Simulation summary

Q: What does r2SCAN with HSE06 band edges give for Mo3Al/a-HfSiO4 (remark: a learned potential made the glass; doubtful)?
A: The p-type Schottky barrier height is 4.786 eV.

Q: What does r2SCAN+rVV10 give for Ni3S2(10-11) [R32] grown on SiC2N4(100) [Pn-3m] (remark: this method failed a lab check: work of separation)?
A: The ideal work of separation (W_sep) is 0.14 J/m².

Q: What does r2SCAN+rVV10 give for BaF2(111) [Fm-3m] grown on TaN(100) [Fm-3m] (remark: this method missed its lab check)?
A: The static dielectric constant ε⊥ of the film perpendicular to its plane is 7.38.

Task: estimate the DFT-r2SCAN result for cobalt substitution for nickel at the NiSi2(110)/Si(110) interface (1.59·10¹⁴ at./cm²) (remark: an idealized interface; this method failed its lab check).
Answer: segregation energy E_seg from the NiSi2 interior 0.11 eV and change in n-type Schottky barrier height (doped − undoped) 0.01 eV

Q: What does r2SCAN with HSE06 band edges give for crystalline CuRu/a-ZrO2, with 4.5 O/nm² at the interface (remark: a learned potential made the glass; doubtful)?
A: The p-type Schottky barrier height is 2.71 eV.

Task: estimate the DFT-HSE06 result for the Si0.75Ge0.25/Si(001) heterojunction with Bi on an interfacial Ge or Si site (1.69·10¹⁴ at./cm²) (remark: the alloy is an ordered stand-in).
Answer: impurity energy at the interface relative to the Si interior -0.04 eV, segregation energy E_seg from the Si0.75Ge0.25 interior 0.00 eV and solute partitioning energy from silicon into Si0.75Ge0.25 -0.04 eV

Task: estimate the DFT-r2SCAN result for the interface between Zr5Pb3 and AlN(0001).
Answer: interface energy E_int 1.96 J/m²

Q: What does r2SCAN with HSE06 band edges give for the interface between Ta and Ge(100)?
A: The n-type Schottky barrier height is 0.54 eV and the p-type Schottky barrier height is 0.12 eV.
Experimentally, Ta on Ge has a Schottky barrier for electrons of 0.552 eV (n-type, sputtered, no nitrogen).